Calculated properties

| Formula | Space group | Theory | E$_{form}$ [eV atom⁻¹] |
|---|---|---|---|
| hexagonal YBeSi | #187 | r2SCAN | -0.71 |